DFT results

Within DFT (r2SCAN), the CsNa2BO3 (110) surface (Pmmn, #59) (top layer a half-occupied layer of Cs, then Na, from the bulk band edges) is found to have a valence band maximum below the vacuum level of 2.87 eV.
The (01-12) surface plane of gallium telluride Ga7Te10 (R32, #155) (top layer 2 Ga, then Te, from the bulk band edges) was studied in hybrid DFT (HSE06), where its valence band maximum below the vacuum level equals 5.09 eV.
Within hybrid DFT (HSE06), the (10-12) surface plane of barium zirconium vanadium oxide BaZrV2O8 (P-3m1, #164) (top layer O, then O, from the bulk band edges) is found to have a valence band maximum below the vacuum level of 8.38 eV.
The (100) surface plane of yttrium sulfide (Y2S3) (Pnma, #62) (top layer S, then Y and S, from the bulk band edges) was studied in DFT (r2SCAN), where its valence band maximum below the vacuum level equals 5.73 eV.
Within r2SCAN+U, the (111) surface of Mg5NiO6 (C2/m) (ending in Mg2O2 over MgNiO2, from the bulk band edges) is found to have a valence band maximum below the vacuum level of 5.23 eV.
Within DFT (r2SCAN), the (100) surface of SrVHTeO6 (P21/c) (ending in SrHO over O, from the bulk band edges) is found to have a valence band maximum below the vacuum level of 6.49 eV.
Within hybrid DFT (HSE06), the (011) surface plane of potassium chlorate (KClO3) (Pnma, #62) (top layer O, then O and Cl, from the bulk band edges) is found to have a valence band maximum below the vacuum level of 7.63 eV.
Within r2SCAN+rVV10, the (110) surface plane of magnesium cadmium telluride MgCd7Te8 (F-43m, #216) (top layer a half-occupied layer of Cd4Te4, then MgCd3Te4, from the bulk band edges) is found to have a valence band maximum below the vacuum level of 5.73 eV.